Computed values

Compound & Symmetry & Functional & Result \\
\hline
orthorhombic manganese iron arsenide Mn$_{2}$Fe$_{4}$As$_{3}$ & Amm2, #38 & GGA-PBE & net spin moment 1.28 μB/atom \\
rhombohedral Bi$_{2}$Ge$_{2}$Sb$_{2}$Te$_{5}$ & R-3m, #166 & GGA-PBE & net spin moment 0.00 μB/atom \\
BiPdO2Br & I4mm & HSE & calculated smallest direct band-gap energy E$_{g}$,dir 1.73 eV \\
orthorhombic Ba$_{2}$LuO$_{3}$F & Pnma, #62 & HSEsol & volume 17.5 Å^3/atom \\
tetragonal mercury zirconium fluoride HgZrF$_{6}$ & I4$_{1}$/amd, #141 & r²SCAN & net spin moment 0.00 μB/atom \\
orthorhombic calcium tungsten oxide CaW$_{2}$O$_{7}$ & Cmc2$_{1}$, #36 & r²SCAN & crystal density 6.91 g cm⁻³; E$_{hull}$ (compound itself excluded from the hull) 147 meV/atom; atomization energy per atom 6.29 eV/atom \\
rhombohedral iron vanadium oxide FeVO$_{3}$ & R-3, #148 & HSE & HSE06 band gap 1.64 eV \\
tetragonal CoO$_{2}$ (cobalt dioxide) & I-42d, #122 & r²SCAN linear response, mean field & mean-field Néel temperature T_N from linear-response theory 2593 K \\
tetragonal KPt$_{4}$Ga$_{8}$ intermetallic & I4/m, #87 & GGA-PBE & volume 21.1 Å^3/atom \\
rhombohedral Mn$_{2}$CrI$_{4}$Br$_{3}$ & R-3m, #166 & r²SCAN+rVV10 & maximum on-site magnetic moment 4.51 Bohr magnetons; magnetic polarization J 0.47 T; FM stabilisation energy against the most favourable competing order 23 meV per magnetic atom \\
tetragonal FeO(SO$_{4}$) & P4/n, #85 & r²SCAN+U & ΔE$_{f}$ -1.27 eV/atom \\
rhombohedral copper chromium fluoride Cu$_{3}$CrF$_{12}$ & R-3c, #167 & r²SCAN+U & ΔE$_{f}$ -1.99 eV/atom \\